First-principles data

* Sn on In's site with added H near the interface of amorphous HfO2 on amorphous In2O3, 3.0 Å into the amorphous In2O3 from interface 1: hybrid DFT (HSE06) (remark: one site in one model; shallow levels aren't counted; includes a wider rearrangement of the stack) stable charge state at the VBM of amorphous In2O3 4 e, equilibrium charge state at E_F = E_C in a-In2O3 2 e